Calculated properties

| compound | case | method | remark | result |
|---|---|---|---|---|
| amorphous Si3N4 with surface densities of 4.3 NH2 and 4.3 NH per nm² | reaction [C5H9O2]* + MoO2Cl2 → Cl* + [C5H9O2]MoO2Cl at a full inhibitor layer of pivalic acid (bound by tBuCOOH + NH2* → C5H9O2* + NH3; 3.4 per nm²), simulation cell cross-section 1.16 nm² | r2SCAN+rVV10 | not checked against measurements; a higher saddle may lie on the way; an unconfirmed saddle; its edge-sharing tetrahedra may be unusually reactive; one patch of a glass that a learned potential made; the slab has a lower form | transition-state energy referenced to the reactants at infinite separation 1.90 eV; energy barrier with respect to the adsorbed state 2.24 eV |
| amorphous SiO2 with 4.1 OH per nm² | reaction O-H* + Mo(PhEt)2 → O-Mo(PhEt)(PhEt·H)* (Mo(PhEt)2 = bis(ethylbenzene)molybdenum) at a full inhibitor layer of bis(dimethylamino)dimethylsilane (bound by SiMe2(NMe2)2 + H* → SiC4H12N* + C2H7N; 2.1 per nm²), 1.45 nm² cell | r2SCAN+rVV10 | not checked against measurements; one patch of a glass that a learned potential made; the slab has a lower form | transition-state energy referenced to the reactants at infinite separation 1.52 eV; energy barrier with respect to the adsorbed state 2.25 eV; ETS(inhibited) − ETS(uninhibited), each at its best site 1.62 eV; reaction energy from the separated reactants to the adsorbed products 0.60 eV |